At the PBE level, a (100)-oriented Ge₄S₃Se₅ surface in C2, #5 (t_film = 15.3 Å) shows an E_vac − E_VBM of 5.75 eV.
According to HSE06@PBE, a 2D slab of Al₃BN₄ has an E_vac − E_VBM of 6.22 eV.
According to MACE-MPA-0 (machine-learned potential), a neutral H interstitial defect in Zn₂Pt in Fm-3m, #225 (24-site supercell, all Δμ = 0 relative to the elemental phases) has a ΔEf of 0.34 eV.
At the rVV10 level, a neutral N vacancy in MoN in P6₃/mmc, #194 (cell size N_atoms = 32) shows a DOS near EF (about ±0.4 eV) of 0.406 states/eV per atom.
According to SevenNet-0 (machine-learned potential), AlScY₂N₄ in R-3m, #166 has a minimum optical phonon frequency ω_min at the Γ point (imaginary modes negative) of 100.6 cm⁻¹.
According to PBEsol, a (001)-oriented delta-Ni₂Si surface (t_film = 7.0 Å) has a surface energy σ of 2.34 J m-2.
At the PBE level, Si2GeSn in P3m1 shows an a of 4.115 angstrom, a c-axis length of 6.805 angstrom, a crystallographic density Dx of 4.119 g cm⁻³, a mean distance to the closest neighbouring atom of 2.488 angstrom and a shortest distance between non-H atoms of 2.445 angstrom.
According to PBEsol, a (110)-oriented NiCo₂Fe₃ surface in P4/mmm, #123 (t_film = 8.0 Å) has a surface energy σ of 2.37 J m-2.
At the PBE level, a (001)-oriented TiHfO₄ surface in P2/c, #13 (t_film = 10.1 Å) shows an E_vac − E_CBM of 3.77 eV.
According to PBEsol, Sn-site Al in SnSi₃ in P-4m2, #115 (1/8 substitution) has a calculated energy separation between the highest filled and lowest empty states of 0.000 eV.
At the PBE level, the (0001) surface of Mg3Au in P-3c1 (12.9 Å film) shows a mean distance to the closest neighbouring atom of 2.776 angstrom, a z_max − z_min of the slab's atomic positions of 11.35 angstrom and a shortest interatomic contact of 2.723 angstrom.
At the PBE level, SnRb₈GeS₈ in F-43m, #216 shows a calculated energy band gap of 2.02 eV.